compound	space group	case	method	lowest optical phonon at the zone centre (negative if imaginary) [cm⁻¹]
Pb4SSe3	#123	-4.5% uniaxial strain along [001]	PET-OMat-S (machine-learned potential)	-41.02
BaCaSi4	#10	-	PET-OMAD-S (machine-learned potential)	106.5